WTe<sub>2</sub>, 2D form by DFT (PBE) (remark: without LO-TO splitting) => highest optical phonon frequency at Γ 239 cm-1
Hf<sub>3</sub>Si<sub>3</sub>N<sub>8</sub> in R3, No. 146 by DFT (PBEsol) (remark: without LO-TO splitting) => highest optical phonon frequency at Γ 898 cm-1